{"compound": "InGaZnO4 (amorphous)", "system": "O atom (of a hydroxyl; neighbours Ga at 1.84 Å (which has 5 O), Zn at 2.00 Å (5 O); H at 0.995 Å; 1.0 Å from the defect) at interstitial H (charge -1; as a hydroxyl; nearest metals Zn at 2.3 Å, Ga at 2.5 Å, Zn at 2.8 Å, Ga at 2.9 Å and Ga at 3.2 Å)", "method": "LAK on r2SCAN geometries", "remark": "such values missed their lab check; a learned potential made the glass; it may ionize in a larger cell; metals trap two of the electrons, and in HSE06 such forms are almost never as stable as charge +1; includes a lasting rearrangement of the glass", "¹⁷O quadrupole coupling C_Q (eQV_zz/h) [MHz]": 5.64, "quadrupolar asymmetry parameter η_Q": 0.75}
{"compound": "amorphous In-Ga oxide (In:Ga = 2:1)", "system": "O atom (bonded to 3 In and 1 Ga; 2.75 Å from the defect) at an O vacancy (charge +2; the missing O was bonded to 2 In and 2 Ga; nearest metals Ga at 2.2 Å, In at 2.6 Å, In at 2.7 Å, Ga at 2.7 Å and Ga at 3.4 Å)", "method": "r2SCAN", "remark": "such values missed their lab check; a learned potential made the glass", "¹⁷O quadrupole coupling C_Q (eQV_zz/h) [MHz]": 2.40, "quadrupolar asymmetry parameter η_Q": 0.89}
{"compound": "amorphous In-Ga oxide (In:Ga = 1:2)", "system": "O atom (bonded to 1 In and 2 Ga; 2.82 Å from the defect) at interstitial H (charge -1; as H on metal; nearest metals In at 1.9 Å, In at 1.9 Å, Ga at 2.7 Å, Ga at 2.8 Å and Ga at 3.3 Å)", "method": "r2SCAN", "remark": "such values missed their lab check; a learned potential made the glass; usually not the lowest form at this charge", "¹⁷O quadrupole coupling C_Q (eQV_zz/h) [MHz]": 5.65, "quadrupolar asymmetry parameter η_Q": 0.22}
{"compound": "amorphous Ga2O3", "system": "O atom (bonded to 3 Ga; 3.06 Å from the defect) at an O vacancy (charge 0; the missing O was bonded to 3 Ga; nearest metals Ga at 1.1 Å, Ga at 1.7 Å, Ga at 2.6 Å, Ga at 3.1 Å and Ga at 3.5 Å)", "method": "LAK on r2SCAN geometries", "remark": "such values missed their lab check; a learned potential made the glass", "¹⁷O quadrupole coupling C_Q (eQV_zz/h) [MHz]": 5.39}
{"compound": "amorphous phase of In-Ga-Zn-O with 3:1:2 cation stoichiometry", "system": "O atom (bonded to 1 In, 1 Ga and 1 Zn; 2.75 Å from the defect) at an O vacancy holding two H (charge 0; as two H on metals; the missing O was bonded to 2 In and 1 Ga; nearest metals Ga at 1.8 Å, In at 2.1 Å, In at 2.4 Å, Ga at 3.4 Å and Zn at 3.5 Å)", "method": "HSE06 on r2SCAN geometries", "remark": "such values missed their lab check; a learned potential made the glass", "¹⁷O quadrupole coupling C_Q (eQV_zz/h) [MHz]": 5.05}
{"compound": "amorphous phase of In-Ga-Zn-O with 1:1:2 cation stoichiometry", "system": "O atom (bonded to 1 In, 1 Ga and 2 Zn; to 1 In, 1 Ga and 1 Zn without the defect; 3.31 Å from the defect) at an O vacancy (charge 0; the missing O was bonded to 2 Ga and 1 Zn; nearest metals Ga at 1.6 Å, Ga at 1.6 Å, Zn at 2.4 Å, Zn at 3.2 Å and Zn at 3.6 Å)", "method": "LAK on r2SCAN geometries", "remark": "such values missed their lab check; a learned potential made the glass", "¹⁷O quadrupole coupling C_Q (eQV_zz/h) [MHz]": 3.34}
{"compound": "amorphous phase of In-Ga-Zn-O with 2:2:1 cation stoichiometry", "system": "O atom (bonded to 1 In and 2 Ga; 2.94 Å from the defect) at interstitial H (charge -1; as H on metal; nearest metals In at 1.8 Å, Ga at 2.7 Å, In at 2.9 Å, Ga at 3.3 Å and Ga at 3.7 Å)", "method": "LAK on r2SCAN geometries", "remark": "such values missed their lab check; a learned potential made the glass; usually not the lowest form at this charge; includes a lasting rearrangement of the glass", "¹⁷O quadrupole coupling C_Q (eQV_zz/h) [MHz]": 5.21}
{"compound": "amorphous phase of In-Ga-Zn-O with 10:1:1 cation stoichiometry", "system": "O atom (bonded to 2 In and 1 Ga; 3.25 Å from the defect) at interstitial H (charge +1; as a hydroxyl; nearest metals In at 2.5 Å, In at 2.7 Å, Zn at 2.7 Å, In at 2.9 Å and In at 3.1 Å)", "method": "HSE06 on r2SCAN geometries", "remark": "such values missed their lab check; a learned potential made the glass", "¹⁷O quadrupole coupling C_Q (eQV_zz/h) [MHz]": 5.08}
{"compound": "a-GaZnO (Ga:Zn = 1:2)", "system": "O atom (bonded to 1 Ga and 2 Zn; 3.66 Å from the defect) at interstitial H (charge -1; as a hydroxyl; nearest metals Zn at 2.3 Å, Zn at 2.4 Å, Ga at 2.6 Å, Ga at 2.6 Å and Ga at 2.9 Å)", "method": "LAK on r2SCAN geometries", "remark": "such values missed their lab check; a learned potential made the glass; metals trap two of the electrons, and in HSE06 such forms are almost never as stable as charge +1", "¹⁷O quadrupole coupling C_Q (eQV_zz/h) [MHz]": 4.44}
{"compound": "amorphous In-Ga-Zn oxide (In:Ga:Zn = 2:3:1)", "system": "O atom (bonded to 2 In and 1 Ga; 3.59 Å from the defect) at an O vacancy holding two H (charge +2; as one H on metal and a hydroxyl; the missing O was bonded to 2 In, 1 Ga and 1 Zn; nearest metals Ga at 1.8 Å, In at 2.2 Å, Zn at 2.5 Å, In at 2.5 Å and In at 3.6 Å)", "method": "r2SCAN", "remark": "such values missed their lab check; a learned potential made the glass", "¹⁷O quadrupole coupling C_Q (eQV_zz/h) [MHz]": 5.89, "quadrupolar asymmetry parameter η_Q": 0.34}
{"compound": "amorphous phase of In-Ga-Zn-O with 3:1:1 cation stoichiometry", "system": "O atom (bonded to 3 In and 1 Zn; 2.82 Å from the defect) at an O vacancy holding two H (charge +2; as one H on metal and a hydroxyl; the missing O was bonded to 2 In and 2 Zn; nearest metals In at 2.0 Å, Zn at 2.2 Å, In at 2.4 Å, Zn at 2.7 Å and Zn at 3.1 Å)", "method": "LAK on r2SCAN geometries", "remark": "such values missed their lab check; a learned potential made the glass", "¹⁷O quadrupole coupling C_Q (eQV_zz/h) [MHz]": 2.33}
{"compound": "amorphous In-Zn oxide (In:Zn = 2:1)", "system": "O atom (bonded to 3 In; 3.55 Å from the defect) at an O vacancy holding one H (charge +1; as H on metal; the missing O was bonded to 3 In; nearest metals In at 1.8 Å, In at 2.1 Å, In at 3.5 Å, In at 3.6 Å and In at 3.6 Å)", "method": "HSE06 on r2SCAN geometries", "remark": "such values missed their lab check; a learned potential made the glass; includes a lasting rearrangement of the glass; the sign means little, as η is near 1", "¹⁷O quadrupole coupling C_Q (eQV_zz/h) [MHz]": -4.97}
{"compound": "amorphous phase of In-Ga-Zn-O with 2:1:1 cation stoichiometry", "system": "O atom (bonded to 3 In and 1 Zn; 3.38 Å from the defect) at interstitial H (charge -1; as a hydroxyl; nearest metals Zn at 2.5 Å, Ga at 2.8 Å, In at 2.8 Å, In at 3.0 Å and In at 3.0 Å)", "method": "r2SCAN", "remark": "such values missed their lab check; a learned potential made the glass; it may ionize in a larger cell; metals trap two of the electrons, and in HSE06 such forms are almost never as stable as charge +1", "¹⁷O quadrupole coupling C_Q (eQV_zz/h) [MHz]": -2.44, "quadrupolar asymmetry parameter η_Q": 0.31}
{"compound": "amorphous phase of In-Ga-Zn-O with 5:1:6 cation stoichiometry", "system": "O atom (bonded to 1 Ga and 2 Zn; 2.70 Å from the defect) at an O vacancy holding one H (charge +1; as H on metal; the missing O was bonded to 1 In, 1 Ga and 2 Zn; nearest metals Zn at 1.9 Å, In at 2.0 Å, Ga at 2.9 Å, Zn at 3.5 Å and Zn at 3.6 Å)", "method": "HSE06 on r2SCAN geometries", "remark": "such values missed their lab check; a learned potential made the glass; includes a lasting rearrangement of the glass", "¹⁷O quadrupole coupling C_Q (eQV_zz/h) [MHz]": -3.82}
{"compound": "amorphous phase of In-Ga-Zn-O with 3:2:1 cation stoichiometry", "system": "O atom (bonded to 3 In at 2.03 to 2.09 Å), defect-free quenched configuration #1", "method": "r2SCAN", "remark": "such values missed their lab check; a learned potential made the glass", "¹⁷O quadrupole coupling C_Q (eQV_zz/h) [MHz]": 5.10, "quadrupolar asymmetry parameter η_Q": 0.23}
{"compound": "amorphous In-Ga-Zn oxide (In:Ga:Zn = 4:1:1)", "system": "O atom (bonded to 2 In, 1 Ga and 1 Zn; 2.77 Å from the defect) at an O vacancy holding one H (charge -1; as H on metal; the missing O was bonded to 1 In and 2 Ga; nearest metals Zn at 1.7 Å, In at 1.8 Å, In at 2.3 Å, In at 2.4 Å and Ga at 3.5 Å)", "method": "HSE06 on r2SCAN geometries", "remark": "such values missed their lab check; a learned potential made the glass; metals trap two of the electrons, and in HSE06 such forms are almost never as stable as charge +1", "¹⁷O quadrupole coupling C_Q (eQV_zz/h) [MHz]": 3.37}